Simulation summary

Calculations on a bilayer of GaSe-type GaInSe2 (Se-Ga-In-Se from the bottom) on ZrSe2 in AbC CaaC stacking (anion positions in capital letters, lowest plane first, strained to remove the lattice mismatch) with HSE06-D3(BJ) on r2SCAN+rVV10 geometries (remark: not checked against measurements; sensitive to the layer spacing, which this method didn't relax) yield an energy relative to AbC AbbA stacking of 132.59 meV per unit cell.